DFT results

Compound	Space group	Method	Calculated energy gap [eV]
orthorhombic Li5AgH4At2	C222	optB88-vdW	2.02